First-principles data

Formula, Symmetry, Case, Method, Computed Eg [eV]
ordered GaAlTe2.5Se0.5, "P1, no. 1", -, HSE06, 1.85
OsCs2O2F4, "C2/m, no. 12", +2.4% uniaxial strain along [001], DD-r2SCANH, 5.65
ScGa2N3, Immm, -, LAK, 2.32
Hg2CdZn3Se4Te2, "Cm, no. 8", -, M06, 0.55